DFT results

Pt$_{3}$Y$_{2}$Si (P2$_{1}$/c) was studied in r2SCAN meta-GGA, where its volumetric mass density equals 11.38 g/cm3, its E$_{hull}$ (compound itself excluded from the hull) equals 30 meV per atom, its cohesive energy equals 6.26 eV atom⁻¹ and its DOS(E$_{F}$) equals 0.34 per eV per atom.
TlAuHfO5 (P1) was studied in r2SCAN meta-GGA, where its atomic volume equals 14 Å^3/atom.
SrZn2AsP (Pnma) was studied in r2SCAN meta-GGA, where its E$_{form}$ equals -0.8 eV atom⁻¹.
Within r²SCAN+U+rVV10, MnBiF$_{6}$ (P$\bar{1}$) is found to have an atomic volume of 13 Å^3/atom.
Within r2SCAN meta-GGA, the (001) surface of Lu2Ta3ReRu8OsSn5 (Pmm2) is found to have an E$_{surf}$ of 1.6 J/m^2.
Within r2SCAN meta-GGA, W$_{4}$YB (Cm) (remark: the magnetic order is undecided) is found to have a net magnetic moment μ of 0.0 μ_B/atom.
CaMg15Si8 (Pm) was studied in r2SCAN meta-GGA, where its atomic volume equals 20 Å^3/atom.
ZrTi2Nb (P4/mmm) was studied in r2SCAN meta-GGA, where its volumetric mass density equals 6.04 g/cm3, its E$_{hull}$ (compound itself excluded from the hull) equals 95 meV per atom, its cohesive energy equals 5.28 eV atom⁻¹ and its DOS(E$_{F}$) equals 1.16 per eV per atom.